Relaxed structures from a DFT study of these cases:
- Si on Ga's site with added H near the interface of SiO2 on the polar faces of GaN
- Si on Ga's site near the interface of SiO2 on the polar faces of GaN

They can include metastable forms and reference structures, such as a clean host or a free molecule. Learned potentials proposed many of the starting structures, and made any amorphous part.

A periodic cell (Ga78H7N75O73Si34, charge +1, net moment 1 μB), relaxed in r2SCAN:
267
Lattice="11.4786 0 0 -0.4415 11.4701 0 0.483 -0.349 25.1699" pbc="T T T"
N 2.29 8.845 0.425
N 8.453 7.196 0.496
N 4.582 11.11 0.593
N 9.37 4.176 0.697
N 6.24 4.874 0.739
N 3.212 5.729 0.707
N 0.109 6.475 0.708
N 5.404 8.005 0.674
N 1.875 0.453 0.841
N 0.999 3.461 0.844
N 10.698 9.557 0.821
N 7.709 10.348 0.833
N 10.301 1.182 0.904
N 7.184 1.917 0.895
N 4.099 2.717 0.966
Ga 10.243 7.728 1.24
Ga 4.061 9.342 1.195
Ga 3.705 0.875 1.338
Ga 11.112 4.733 1.349
Ga 8.004 5.428 1.253
Ga 1.87 7.058 1.251
Ga 7.191 8.54 1.305
Ga 1.018 10.083 1.308
Ga 6.745 0.104 1.374
Ga 8.963 2.424 1.429
Ga 2.751 3.992 1.426
Ga 4.987 6.195 1.354
Ga 0.552 1.696 1.492
Ga 5.869 3.179 1.518
Ga 9.44 10.882 1.484
N 1.886 7.036 3.244
N 10.237 7.764 3.237
N 4.076 9.306 3.205
N 6.734 0.106 3.342
N 3.665 0.876 3.327
N 11.133 4.712 3.312
N 8.044 5.484 3.251
N 4.972 6.241 3.301
N 7.178 8.525 3.266
N 1.009 10.057 3.277
N 0.569 1.664 3.417
N 8.934 2.424 3.386
N 5.853 3.178 3.438
N 2.753 3.966 3.365
N 9.4 10.832 3.414
Ga 9.361 4.226 3.948
Ga 3.202 5.758 3.933
Ga 0.106 6.51 3.888
Ga 8.493 7.248 3.918
Ga 5.398 8.038 3.883
Ga 2.337 8.804 3.918
Ga 10.729 9.528 3.932
Ga 4.527 11.063 3.949
Ga 1.899 0.364 3.957
Ga 10.272 1.157 4.012
Ga 7.173 1.884 4.003
Ga 4.067 2.663 3.993
Ga 0.985 3.462 3.984
Ga 6.301 4.984 3.965
Ga 7.618 10.303 3.959
N 1.882 0.362 5.918
N 7.151 1.889 5.947
N 0.984 3.446 5.92
N 9.355 4.223 5.905
N 6.286 4.984 5.926
N 3.219 5.745 5.894
N 0.113 6.505 5.87
N 8.487 7.258 5.896
N 5.411 8.028 5.862
N 2.348 8.81 5.897
N 10.735 9.538 5.894
N 7.611 10.301 5.932
N 4.526 11.055 5.929
N 10.267 1.141 5.965
N 4.061 2.665 5.952
Ga 0.577 1.654 6.547
Ga 8.918 2.43 6.524
Ga 5.839 3.195 6.543
Ga 2.738 3.972 6.541
Ga 11.132 4.712 6.515
Ga 4.973 6.262 6.532
Ga 1.891 7.021 6.493
Ga 10.257 7.772 6.516
Ga 7.163 8.52 6.527
Ga 9.398 10.796 6.528
Ga 6.724 0.106 6.576
Ga 3.639 0.862 6.56
Ga 8.041 5.484 6.573
Ga 4.113 9.276 6.555
Ga 1.005 10.06 6.564
N 1.92 7.031 8.422
N 6.712 0.102 8.543
N 3.644 0.84 8.52
N 0.582 1.649 8.507
N 8.891 2.424 8.455
N 5.821 3.224 8.497
N 2.722 4 8.488
N 11.125 4.694 8.462
N 8.018 5.478 8.541
N 5.021 6.375 8.545
N 10.227 7.776 8.477
N 7.06 8.482 8.536
N 1.024 10.055 8.546
N 9.396 10.764 8.488
N 4.24 9.168 8.592
Ga 10.24 1.144 8.995
Ga 0.144 6.5 8.983
Ga 7.135 1.921 9.13
Ga 4.037 2.695 9.057
Ga 9.36 4.186 9.118
Si 5.466 7.986 9.124
Ga 1.883 0.378 9.202
Ga 0.964 3.442 9.169
Ga 6.265 4.964 9.236
Ga 3.196 5.769 9.166
Ga 8.492 7.24 9.183
Ga 2.358 8.761 9.176
Ga 10.733 9.514 9.181
Ga 7.626 10.318 9.155
Ga 4.516 11.051 9.223
N 0.22 6.494 10.847
N 10.194 1.162 10.873
N 3.964 2.786 10.943
N 5.634 7.865 10.918
N 7.097 1.916 11.076
N 9.341 4.175 11.058
N 3.209 5.773 11.087
N 8.523 7.227 11.149
N 2.294 8.815 11.071
N 7.683 10.344 11.094
N 1.875 0.417 11.242
N 0.882 3.417 11.195
N 6.217 4.908 11.242
N 4.432 11.15 11.184
H 4.966 8.533 11.322
N 10.715 9.465 11.254
Ga 11.089 4.821 11.589
Ga 6.716 0.125 11.712
Ga 3.684 1.094 11.71
Ga 0.39 1.572 11.689
Ga 8.888 2.387 11.657
Ga 5.709 3.083 11.735
Ga 10.347 7.55 11.661
Ga 9.478 10.905 11.66
Ga 2.686 4.007 11.787
Ga 8.014 5.414 11.766
Ga 1.876 7.023 11.767
Ga 7.321 8.582 11.834
Ga 0.99 10.057 11.819
Ga 4.912 6.196 11.911
Ga 3.638 9.641 12.246
O 10.63 6.038 13.036
O 11.017 0.325 13.15
O 4.896 2.065 13.219
H 2.715 3.948 13.311
H 1.671 6.99 13.284
O 8.985 1.978 13.42
O 6.707 -0.105 13.469
O 1.989 9.929 13.453
O 8.185 5.318 13.555
O 7.368 8.927 13.623
O 4.818 6.496 13.71
Si 9.879 0.918 14.234
Si 9.612 5.58 14.237
Si 7.123 10.356 14.375
O 8.586 11.07 14.681
Si 5.014 2.436 14.825
O 6.098 3.664 14.871
O 10.161 4.243 14.933
O 3.169 8.082 15.012
Si 2.518 9.548 14.986
Si 3.994 6.683 15.099
O 3.665 10.671 15.106
O 3.555 2.892 15.35
O 2.91 5.469 15.26
O 9.659 6.838 15.257
O 10.637 1.677 15.442
O 1.024 3.524 15.632
O 6.216 10.256 15.724
O 5.542 1.239 15.77
Si 10.94 3.212 15.904
Si 2.54 4.027 15.906
O 7.447 5.818 16.04
O 1.406 9.665 16.121
Si 4.891 11.125 16.063
Si 6.836 4.298 16.176
Si 8.573 6.947 16.443
O 4.88 6.767 16.488
O 7.953 3.263 16.704
O 8.214 8.521 16.651
O 10.479 9.93 16.882
O 5.681 4.433 17.312
O 10.411 3.365 17.442
O 2.647 4.15 17.488
Si 0.498 9.641 17.457
Si 9.008 9.656 17.515
O 4.413 10.833 17.569
O 8.083 10.969 17.724
Si 5.335 5.937 17.836
O 9.188 6.487 17.864
Si 8.889 3.205 18.04
O 0.587 8.205 18.227
O 0.998 10.818 18.47
O 6.664 6.441 18.664
O 8.686 1.827 18.839
Si 2.79 4.901 18.894
O 4.108 5.854 18.876
O 9.373 9.177 19.024
Si 4.972 -0.138 19.106
Si 8.073 0.349 19.051
O 8.417 4.373 19.069
Si 8.197 5.982 19.052
O 1.506 5.845 19.169
O 6.49 0.377 19.275
O 4.034 1.17 19.306
Si 1.03 7.344 19.546
O 2.96 3.691 19.933
Si 1.261 -0.112 20.005
O 4.118 10.056 20.042
O 1.662 1.443 20.22
O 2.296 8.104 20.199
Si 3.148 2.131 20.279
Si 9.489 10.098 20.364
O 8.228 11.1 20.38
O 10.77 11.075 20.418
O 8.645 6.63 20.452
O 11.269 7.171 20.599
Si 2.919 9.405 20.935
O 1.764 10.533 21.02
Si 9.819 7.372 21.289
O 9.544 8.958 21.492
O 3.939 2.21 21.684
O 5.336 0.042 22.323
O 3.248 8.931 22.462
Si 4.82 1.478 22.806
O 9.693 6.749 22.811
O 5.733 8.951 23.396
O 4.92 4.462 23.497
O 11.065 4.567 23.539
O 2.324 5.031 23.548
O 1.12 7.634 23.49
O 6.042 2.227 23.578
O 9.76 2.214 23.616
O 8.365 4.417 23.628
O 6.978 6.553 23.634
O 1.11 1.184 23.727
O 7.783 -0.258 23.793
O 4.275 6.9 23.788
O 8.325 8.621 23.814
Si 2.282 8.694 23.762
O 9.909 10.642 23.821
Ga 5.595 10.693 23.76
Ga 0.758 5.886 23.912
Si 8.538 7.034 23.916
O 1.626 10.19 23.858
O 3.69 1.024 23.951
Si 9.787 3.754 24.039
Ga 6.604 3.995 23.955
Ga 10.845 0.884 24.095
Si 3.773 5.372 24.075
Si 5.737 7.547 24.068
Si 2.3 0.268 24.247
Si 8.44 10.156 24.228
H 7.636 1.538 25.038
H 1.492 3.056 24.989
H 11.126 9.332 24.974
H 4.666 2.393 25.121

A periodic cell (Ga78H7N75O73Si34, charge +2), relaxed in r2SCAN:
267
Lattice="11.4786 0 0 -0.4415 11.4701 0 0.483 -0.349 25.1699" pbc="T T T"
N 2.291 8.845 0.43
N 8.455 7.195 0.498
N 4.583 11.11 0.597
N 9.371 4.175 0.704
N 6.241 4.874 0.746
N 3.213 5.729 0.712
N 0.111 6.475 0.713
N 5.404 8.004 0.678
N 1.877 0.453 0.847
N 10.699 9.557 0.827
N 7.71 10.347 0.839
N 10.303 1.181 0.911
N 7.185 1.917 0.901
N 1.001 3.46 0.851
N 4.099 2.717 0.972
Ga 1.872 7.058 1.25
Ga 10.243 7.727 1.238
Ga 4.062 9.342 1.192
Ga 3.707 0.875 1.336
Ga 11.113 4.733 1.349
Ga 8.005 5.428 1.251
Ga 7.193 8.539 1.302
Ga 1.019 10.082 1.308
Ga 6.745 0.103 1.372
Ga 8.964 2.423 1.429
Ga 2.753 3.992 1.428
Ga 4.988 6.196 1.354
Ga 0.553 1.695 1.494
Ga 5.869 3.179 1.521
Ga 9.441 10.881 1.486
N 10.237 7.764 3.243
N 4.075 9.307 3.212
N 6.735 0.106 3.348
N 3.665 0.876 3.334
N 11.133 4.711 3.318
N 8.044 5.484 3.256
N 4.972 6.242 3.307
N 1.885 7.035 3.251
N 7.178 8.525 3.27
N 1.009 10.058 3.284
N 0.57 1.663 3.425
N 8.934 2.423 3.393
N 5.853 3.177 3.445
N 2.754 3.965 3.372
N 9.4 10.831 3.422
Ga 9.361 4.226 3.945
Ga 3.202 5.759 3.931
Ga 0.106 6.509 3.884
Ga 8.492 7.248 3.915
Ga 5.398 8.038 3.879
Ga 2.336 8.804 3.915
Ga 10.729 9.527 3.931
Ga 4.527 11.064 3.945
Ga 1.899 0.364 3.956
Ga 10.273 1.157 4.011
Ga 7.174 1.883 4.001
Ga 4.067 2.662 3.992
Ga 0.985 3.462 3.983
Ga 6.301 4.984 3.962
Ga 7.617 10.302 3.956
N 1.884 0.361 5.929
N 0.983 3.445 5.927
N 9.354 4.222 5.909
N 6.283 4.986 5.931
N 3.218 5.746 5.9
N 0.111 6.504 5.875
N 8.484 7.259 5.901
N 5.409 8.03 5.869
N 2.344 8.81 5.905
N 10.733 9.538 5.902
N 7.609 10.301 5.94
N 4.526 11.057 5.939
N 10.267 1.141 5.973
N 7.151 1.888 5.954
N 4.06 2.664 5.962
Ga 0.577 1.654 6.545
Ga 8.919 2.43 6.521
Ga 5.839 3.195 6.539
Ga 2.737 3.972 6.537
Ga 11.13 4.711 6.511
Ga 4.971 6.263 6.526
Ga 1.887 7.018 6.487
Ga 10.253 7.769 6.51
Ga 7.161 8.521 6.523
Ga 4.109 9.278 6.541
Ga 9.395 10.798 6.524
Ga 6.726 0.108 6.572
Ga 3.64 0.863 6.558
Ga 8.04 5.484 6.566
Ga 1.002 10.06 6.56
N 1.913 7.029 8.426
N 3.649 0.839 8.539
N 0.587 1.646 8.516
N 8.892 2.422 8.46
N 5.822 3.226 8.501
N 2.722 4 8.492
N 11.123 4.692 8.466
N 8.016 5.479 8.542
N 10.22 7.773 8.481
N 7.051 8.486 8.55
N 9.39 10.765 8.494
N 6.712 0.105 8.557
N 5.015 6.381 8.557
N 4.23 9.175 8.606
N 1.019 10.054 8.562
Ga 10.241 1.145 8.992
Ga 0.135 6.497 8.979
Ga 7.136 1.927 9.129
Ga 4.039 2.7 9.051
Ga 9.357 4.187 9.111
Si 5.458 7.991 9.123
Ga 1.886 0.379 9.203
Ga 0.963 3.443 9.163
Ga 6.264 4.969 9.225
Ga 3.191 5.768 9.164
Ga 8.483 7.239 9.177
Ga 2.35 8.755 9.151
Ga 10.72 9.511 9.165
Ga 7.623 10.318 9.158
Ga 4.523 11.052 9.202
N 0.209 6.499 10.847
N 10.201 1.162 10.874
N 3.973 2.803 10.939
N 5.582 7.914 10.944
N 7.093 1.922 11.086
N 9.334 4.178 11.057
N 3.195 5.781 11.091
N 8.496 7.23 11.149
N 2.278 8.807 11.075
N 7.677 10.347 11.106
N 0.883 3.417 11.197
N 6.209 4.928 11.237
H 4.891 8.602 11.232
N 4.448 11.154 11.227
N 1.894 0.408 11.273
N 10.682 9.451 11.259
Ga 11.082 4.816 11.586
Ga 6.759 0.145 11.747
Ga 0.393 1.578 11.693
Ga 8.896 2.394 11.655
Ga 5.716 3.107 11.732
Ga 10.32 7.531 11.668
Ga 9.464 10.912 11.661
Ga 3.691 1.158 11.768
Ga 2.681 4.015 11.787
Ga 8.007 5.417 11.767
Ga 1.851 6.998 11.781
Ga 7.305 8.584 11.846
Ga 0.901 10.067 11.832
Ga 4.899 6.205 11.906
Ga 3.439 9.845 12.105
O 10.615 6.037 13.028
O 11.032 0.304 13.146
O 4.884 2.052 13.218
H 2.729 3.937 13.309
H 1.65 7.027 13.298
O 8.968 1.925 13.405
O 2.058 9.932 13.434
O 6.661 -0.17 13.486
O 8.176 5.307 13.552
O 7.331 8.892 13.639
O 4.812 6.543 13.694
Si 9.885 0.893 14.231
Si 9.604 5.566 14.236
Si 7.12 10.324 14.396
O 8.59 11.035 14.651
Si 5.007 2.437 14.832
O 6.086 3.668 14.855
O 10.16 4.215 14.896
O 3.175 8.079 14.993
Si 2.558 9.55 15.01
Si 4 6.676 15.1
O 3.722 10.653 15.066
O 2.922 5.458 15.237
O 3.545 2.881 15.347
O 9.665 6.819 15.257
O 10.639 1.662 15.429
O 1.021 3.521 15.615
O 5.552 1.241 15.767
O 6.237 10.258 15.76
Si 10.937 3.201 15.891
Si 2.534 4.024 15.904
O 7.443 5.821 16.028
O 1.426 9.701 16.108
Si 4.909 11.13 16.075
Si 6.831 4.303 16.165
Si 8.576 6.944 16.441
O 4.88 6.77 16.482
O 8.231 8.522 16.634
O 7.947 3.264 16.685
O 10.497 9.924 16.858
O 5.672 4.434 17.295
O 10.403 3.364 17.422
O 2.637 4.162 17.481
Si 0.509 9.648 17.455
Si 9.028 9.655 17.503
O 4.373 10.838 17.556
O 8.109 10.972 17.702
Si 5.333 5.936 17.836
O 9.187 6.486 17.862
Si 8.881 3.204 18.026
O 0.611 8.205 18.204
O 0.997 10.824 18.468
O 6.664 6.438 18.654
O 8.679 1.825 18.819
Si 2.785 4.903 18.895
O 4.102 5.858 18.868
Si 8.077 0.343 19.029
Si 8.195 5.979 19.05
O 9.396 9.18 19.011
Si 4.964 -0.14 19.102
O 8.41 4.37 19.054
O 6.491 0.357 19.229
O 1.501 5.846 19.167
O 4.04 1.174 19.31
Si 1.031 7.349 19.539
O 2.963 3.692 19.926
Si 1.261 -0.108 20.008
O 4.116 10.055 20.036
O 1.664 1.446 20.219
O 2.296 8.106 20.195
Si 3.15 2.133 20.284
O 8.642 6.627 20.448
Si 9.49 10.1 20.357
O 8.224 11.095 20.36
O 10.769 11.078 20.418
O 11.262 7.187 20.582
Si 2.919 9.405 20.935
O 1.764 10.535 21.019
Si 9.815 7.376 21.284
O 9.529 8.96 21.484
O 3.936 2.215 21.691
O 5.34 0.048 22.319
O 3.247 8.931 22.46
Si 4.82 1.481 22.809
O 9.693 6.751 22.805
O 5.731 8.953 23.4
O 4.924 4.465 23.5
O 11.066 4.567 23.546
O 1.122 7.632 23.493
O 6.041 2.228 23.587
O 9.757 2.213 23.626
O 8.367 4.422 23.637
O 2.325 5.027 23.554
O 6.978 6.553 23.636
O 1.112 1.185 23.734
O 7.785 -0.257 23.8
O 4.273 6.902 23.794
O 8.326 8.619 23.82
Si 2.283 8.692 23.762
O 9.913 10.64 23.828
Ga 5.598 10.696 23.755
Ga 0.761 5.884 23.913
Si 8.539 7.031 23.913
O 1.627 10.188 23.864
O 3.694 1.018 23.956
Si 9.788 3.754 24.044
Ga 6.606 3.996 23.956
Ga 10.847 0.883 24.098
Si 3.774 5.372 24.077
Si 5.737 7.547 24.069
Si 8.443 10.155 24.231
Si 2.302 0.267 24.25
H 7.637 1.539 25.044
H 1.494 3.054 24.996
H 11.126 9.333 24.98
H 4.669 2.395 25.126

A periodic cell (Ga78H7N75O73Si34, charge +2), relaxed in r2SCAN:
267
Lattice="11.4786 0 0 -0.4415 11.4701 0 0.483 -0.349 25.1699" pbc="T T T"
N 2.303 8.85 0.43
N 8.463 7.199 0.52
N 4.587 11.124 0.587
N 9.392 4.18 0.694
N 6.248 4.878 0.733
N 3.221 5.733 0.708
N 0.13 6.478 0.703
N 5.415 8.015 0.697
N 1.89 0.466 0.846
N 1.016 3.473 0.848
N 10.722 9.565 0.809
N 10.322 1.201 0.894
N 7.201 1.942 0.891
N 7.725 10.358 0.871
N 4.111 2.728 0.969
Ga 8.015 5.415 1.231
Ga 1.887 7.065 1.248
Ga 10.274 7.737 1.212
Ga 4.063 9.362 1.178
Ga 6.747 0.132 1.339
Ga 3.716 0.889 1.336
Ga 11.128 4.742 1.347
Ga 4.995 6.19 1.339
Ga 7.205 8.55 1.307
Ga 1.038 10.094 1.304
Ga 8.983 2.433 1.425
Ga 2.765 4.001 1.431
Ga 0.569 1.71 1.49
Ga 5.879 3.192 1.519
Ga 9.482 10.901 1.456
N 8.056 5.465 3.236
N 10.284 7.78 3.216
N 4.07 9.338 3.196
N 6.732 0.15 3.32
N 3.679 0.894 3.335
N 11.149 4.725 3.319
N 4.979 6.238 3.292
N 1.909 7.048 3.255
N 7.195 8.541 3.348
N 1.024 10.073 3.282
N 0.59 1.683 3.42
N 8.954 2.43 3.389
N 5.864 3.201 3.444
N 2.768 3.98 3.376
N 9.451 10.859 3.392
Ga 8.574 7.2 3.832
Ga 5.339 8.036 3.809
Ga 3.213 5.765 3.949
Ga 0.136 6.517 3.894
Ga 2.34 8.82 3.928
Ga 10.752 9.543 3.934
Ga 7.661 10.41 3.858
Ga 4.538 11.086 3.948
Ga 1.913 0.38 3.961
Ga 10.303 1.18 4.019
Ga 7.188 1.918 4.003
Ga 4.081 2.679 3.999
Ga 1.002 3.476 3.994
Ga 9.384 4.226 3.955
Ga 6.313 5 3.974
N 8.544 7.237 5.841
N 5.398 8.04 5.835
Ga 7.208 8.546 5.838
N 1.898 0.374 5.925
N 1.001 3.461 5.934
N 9.369 4.241 5.916
N 6.298 5.015 5.944
N 3.244 5.766 5.918
N 0.128 6.521 5.881
N 2.366 8.825 5.915
N 10.751 9.551 5.902
N 7.649 10.363 5.872
N 4.551 11.072 5.939
N 10.289 1.156 5.976
N 7.17 1.915 5.951
N 4.079 2.684 5.961
Ga 8.941 2.445 6.539
Ga 11.149 4.725 6.532
Ga 1.903 7.032 6.508
Ga 10.281 7.791 6.538
Ga 9.428 10.814 6.547
Ga 6.75 0.133 6.568
Ga 3.651 0.884 6.561
Ga 0.6 1.669 6.569
Ga 5.853 3.216 6.558
Ga 2.753 3.987 6.559
Ga 8.055 5.495 6.592
Ga 4.992 6.285 6.575
Ga 4.125 9.302 6.571
Ga 1.021 10.079 6.582
H 7.003 8.51 7.829
N 1.916 7.034 8.441
N 6.765 0.131 8.532
N 3.658 0.86 8.52
N 0.613 1.654 8.531
N 8.917 2.441 8.47
N 5.835 3.254 8.511
N 2.733 4.009 8.504
N 11.137 4.705 8.479
N 10.221 7.794 8.498
N 9.412 10.779 8.504
N 8.026 5.508 8.561
N 5.022 6.421 8.61
N 4.231 9.197 8.62
N 1.028 10.071 8.569
N 7.036 8.512 8.843
Ga 10.271 1.163 9.026
Ga 0.139 6.508 9.014
Ga 7.158 1.961 9.145
Ga 4.05 2.709 9.079
Ga 9.374 4.202 9.14
Ga 0.975 3.45 9.2
Ga 3.188 5.768 9.199
Ga 2.32 8.763 9.176
Ga 10.744 9.528 9.238
Ga 4.564 11.117 9.167
Ga 1.911 0.385 9.256
Ga 6.27 4.993 9.272
Ga 8.533 7.225 9.278
Si 5.377 8.008 9.298
Ga 7.673 10.404 9.251
N 10.229 1.17 10.9
N 0.209 6.517 10.875
N 3.98 2.746 10.956
N 7.115 1.954 11.089
N 9.345 4.197 11.076
N 3.206 5.753 11.109
N 5.438 8.04 11.083
N 2.358 8.786 11.117
N 4.534 11.143 11.138
N 0.889 3.421 11.219
N 8.5 7.255 11.221
N 7.736 10.373 11.169
N 1.927 0.399 11.302
N 6.205 4.952 11.266
N 10.778 9.473 11.272
Ga 4.091 9.354 11.517
Ga 11.095 4.833 11.623
Ga 0.426 1.563 11.734
Ga 8.92 2.404 11.681
Ga 10.35 7.579 11.732
Ga 9.544 10.907 11.725
Ga 6.795 0.177 11.759
Ga 3.741 1.047 11.787
Ga 5.706 3.107 11.753
Ga 2.704 3.978 11.807
Ga 8.009 5.425 11.809
Ga 1.873 6.982 11.815
Ga 7.269 8.613 11.896
Ga 4.883 6.228 11.968
Ga 1.078 10.034 11.951
O 10.608 6.043 13.062
O 10.974 0.335 13.197
O 4.878 2.029 13.214
H 2.749 3.927 13.328
H 1.657 6.914 13.32
O 8.909 1.942 13.43
O 6.612 -0.179 13.479
O 8.173 5.277 13.585
O 7.301 8.894 13.682
O 1.464 9.766 13.68
O 4.803 6.444 13.762
Si 9.813 0.904 14.271
Si 9.597 5.562 14.269
Si 7.045 10.328 14.427
O 8.505 11.058 14.7
Si 4.958 2.418 14.831
O 6.048 3.639 14.864
O 10.153 4.217 14.933
O 3.137 8.07 14.911
Si 2.384 9.5 14.968
O 3.558 10.635 14.951
Si 3.928 6.676 15.121
O 3.501 2.893 15.333
O 2.84 5.461 15.276
O 9.625 6.813 15.287
O 10.56 1.66 15.48
O 5.442 1.192 15.749
O 0.981 3.481 15.667
O 6.098 10.228 15.743
Si 10.894 3.189 15.94
Si 2.489 4.015 15.927
O 7.37 5.84 16.03
Si 4.731 11.076 15.996
Si 6.773 4.313 16.164
O 1.541 9.594 16.323
O 4.787 6.78 16.523
Si 8.517 6.942 16.452
O 8.192 8.524 16.648
O 7.903 3.291 16.69
O 10.501 9.872 16.851
O 5.613 4.439 17.293
O 10.346 3.358 17.466
O 2.61 4.134 17.506
Si 0.488 9.599 17.525
Si 9.025 9.649 17.492
O 4.202 10.806 17.493
O 8.112 10.972 17.67
Si 5.265 5.932 17.853
O 9.115 6.473 17.877
Si 8.813 3.201 18.043
O 0.523 8.165 18.298
O 0.892 10.796 18.556
O 6.598 6.43 18.679
O 8.571 1.816 18.815
Si 2.738 4.872 18.921
O 4.053 5.828 18.909
Si 4.869 -0.178 19.026
Si 8.005 0.315 18.982
O 9.383 9.198 19.015
O 6.414 0.272 19.124
O 8.343 4.359 19.084
Si 8.128 5.967 19.066
O 1.448 5.802 19.213
O 3.982 1.155 19.294
Si 0.984 7.304 19.595
O 2.903 3.657 19.951
O 4.031 10.042 20.006
Si 1.186 -0.136 20.086
O 2.259 8.05 20.25
O 1.631 1.407 20.301
Si 3.113 2.101 20.293
O 8.14 11.081 20.332
Si 9.421 10.104 20.368
O 8.589 6.611 20.466
O 10.691 11.09 20.526
O 11.223 7.152 20.651
Si 2.871 9.379 20.936
O 1.692 10.477 21.074
Si 9.76 7.368 21.292
O 9.441 8.948 21.488
O 3.944 2.202 21.679
O 5.361 0.048 22.303
O 3.256 8.936 22.467
Si 4.833 1.478 22.791
O 9.672 6.753 22.824
O 5.741 8.957 23.412
O 4.931 4.469 23.494
O 11.076 4.574 23.533
O 2.334 5.032 23.545
O 1.121 7.643 23.504
O 6.05 2.229 23.576
O 9.766 2.217 23.612
O 8.376 4.426 23.645
O 1.129 1.192 23.729
O 6.977 6.552 23.657
Ga 5.599 10.701 23.743
O 7.787 -0.252 23.837
O 4.282 6.908 23.808
Si 2.289 8.699 23.76
O 9.916 10.642 23.846
Ga 6.612 3.993 23.939
Ga 0.77 5.889 23.894
Si 8.534 7.032 23.933
O 8.316 8.621 23.867
O 1.631 10.191 23.881
O 3.715 1.012 23.95
Si 9.802 3.758 24.031
Ga 10.863 0.891 24.076
Si 3.782 5.375 24.071
Si 5.743 7.553 24.079
Si 2.317 0.273 24.246
Si 8.448 10.159 24.251
H 7.655 1.575 25.033
H 1.511 3.07 24.993
H 11.161 9.339 24.961
H 4.678 2.403 25.122
